Computed values

We ran r2SCAN meta-GGA on substitutional phosphorus on the tellurium site (4-fold site) in Rh<sub>3</sub>Te<sub>8</sub> (R-3, rhombohedral) (1 out of 24) and found that its energy of substitution is 0.2 eV.
When substitutional osmium on the manganese site (8-fold site) in VMn<sub>2</sub>Se<sub>3</sub> (Pm, monoclinic) (1 out of 8) is calculated with rVV10 (remark: doubtful: the moment doesn't fit the electron count, so bands are partly filled on this k-mesh), the net μ<sub>spin</sub> per cell is 2.186 Bohr magnetons and the largest atomic spin magnetic moment is 3.003 Bohr magnetons.
We ran DFT-LDA on substitutional nickel on the silicon site (site 2 of 3) in orthorhombic barium silicide (1 out of 16) and found that its calculated ε(lowest unoccupied) − ε(highest occupied) is 0.000 eV.
When PbCdSn<sub>2</sub>Se<sub>4</sub> (C2/m, monoclinic) is calculated with r2SCAN meta-GGA, the directional harmonic mean hole mass ⟨1/m<sub>h</sub>*⟩⁻¹ is 0.185 m_0, the G<sub>Hill</sub> is 23.13 GPa, the isotropic Young's modulus in the Voigt–Reuss–Hill (VRH) scheme is 59.72 GPa, the VRH Poisson's ratio is 0.291, the aggregate compressional wave velocity V<sub>P</sub> is 3.417 km s⁻¹ and the polycrystalline shear wave velocity is 1.856 km s⁻¹.
We ran PET-MAD-S 1.6 (machine-learned potential) on BaSrPt<sub>2</sub>Al<sub>12</sub> (I4/mmm, tetragonal) and found that its heat of formation is -0.5 eV/atom.
When the (001) facet of Cd<sub>4</sub>HgO<sub>5</sub> (I4/m, tetragonal) (9.4 Å thick film) is calculated with HSE06 hybrid DFT (remark: doubtful), the EA is 4.9 eV.
We ran HSE06 hybrid DFT on the (100) facet of MgAg<sub>2</sub>GeS<sub>4</sub> (I-4, tetragonal) (14.1 Å thick film) and found that its average distance from each atom to its closest neighbor is 2.306 Å, its slab thickness between the outermost nuclei is 14.63 Å and its minimum interatomic distance is 2.143 Å.
We ran SOGGA on a 2D form of TiPtSe<sub>4</sub> (C2/m, monoclinic) (layer count 1) and found that its ionization energy is 5.2 eV.
We ran PBEsol+DMFT on Co<sub>4</sub>W<sub>2</sub>Si<sub>3</sub>Ge (Amm2, orthorhombic) and found that its max. long-lived d moment (PM state) is 0.161 Bohr magnetons, its largest instantaneous d-shell moment m<sub>inst</sub> is 1.337 Bohr magnetons and its m*/m<sub>band</sub> is 1.225.
We ran DFT (PBEsol) on the (100) facet of Li<sub>2</sub>SrGeS<sub>4</sub> (I-42m, tetragonal) (6.5 Å thick film) and found that its average distance from each atom to its closest neighbor is 2.346 Å, its slab thickness between the outermost nuclei is 6.087 Å and its minimum interatomic distance is 2.187 Å.
We ran DFT (PBEsol) on the (100) surface of Cs4RuO4 (I4/m) (4.3 Å film) (remark: not the ground state) and found that its largest atomic spin magnetic moment is 1.015 Bohr magnetons.
We ran HSE06 hybrid DFT on Pd substituting for Au (12-fold site) in CaAu6Ge2 (P4/mmm) (1 in 24) and found that its density of states within about 0.4 eV of the Fermi energy is 0.251 states/eV per atom.
We ran HSE06 hybrid DFT on the (100) facet of Au<sub>2</sub>Ag<sub>12</sub>In<sub>5</sub> (C2/m, monoclinic) (13.1 Å thick film) and found that its electron work function is 4.2 eV.
We ran r2SCAN meta-GGA on Li substituting for Ta in Ta2Si (I4/mcm) (1 in 16) and found that its unit-cell edge length a is 6.165 Å, its lattice parameter c is 5.029 Å, its mean dopant-site bond length (CN = 15) is 3.002 Å and its volume change per atom is -0.512 %.
When Ag<sub>2</sub>V<sub>3</sub>S<sub>6</sub>Se (P-62m, hexagonal) is calculated with HSE06 hybrid DFT (remark: doubtful: it includes the strain energy of another functional's geometry), the heat of formation is -0.8 eV/atom.
We ran DFT (PBEsol) on PtAu (P4/mmm) and found that its θ<sub>D</sub> from the mean sound velocity is 190.9 K.
When As substituting for C (next to 1 Si) in SnSi4C3Ge2 (P3m1) (1 in 9) is calculated with r2SCAN meta-GGA, the unit-cell edge length a is 3.552 Å, the lattice parameter c is 14.86 Å, the average distance from the dopant site to its nearest neighbor is 2.308 Å and the volume change per atom is 5.066 %.
When the (10-11) facet of BaGa<sub>3</sub> (P6<sub>3</sub>/mmc, hexagonal) (10.9 Å thick film) is calculated with HISS+SOC, the calculated E<sub>gap</sub> is 0.0 eV.
When Ta<sub>4</sub>VMoC<sub>4</sub> (P-1, triclinic) is calculated with DFT (PBEsol), the density of states within about 0.4 eV of the Fermi energy is 0.546 states/eV per atom.
When a neutral cobalt-site vacancy in CaCo<sub>4</sub>P<sub>2</sub> (P4<sub>2</sub>/mnm, tetragonal) (supercell size: 28 atoms) is calculated with DFT (PBEsol), the density of states within about 0.4 eV of the Fermi energy is 0.965 states/eV per atom, the near-E<sub>F</sub> spin polarization is -1.54 %, the net μ<sub>spin</sub> per cell is 0.473 Bohr magnetons and the largest atomic spin magnetic moment is 0.171 Bohr magnetons.
When N substituting for S (site 7 of 7) in MgZn6S7 (R3m) (1 in 21) is calculated with MS-PBEl (remark: doubtful: it includes the strain energy of another functional's geometry), the energy of substitution is 3.3 eV.
When Cu substituting for Te (site 3 of 3) in α-As2Te3 (C2/m) (1 in 18) is calculated with HSE06 hybrid DFT, the calculated largest spacing between adjacent energy levels near the Fermi level is 0.575 eV and the calculated ε(lowest unoccupied) − ε(highest occupied) is 0.000 eV. In the lab, undoped As2Te3 (monoclinic, C2/m) shows a band gap of 1.0 eV (0 K).
We ran HISS on a (100) film of BaTiNiAs2 (about 12 Å thick) and found that its magnetization M is 0.1 μ_B/atom.
When a neutral Pt vacancy in Fe3PtNi4 (I4/mmm) (32-atom cell) is calculated with r2SCAN meta-GGA, the mean outward relaxation of the nearest neighbours around the defect is -0.058 Å and the maximum host-atom displacement is 0.121 Å.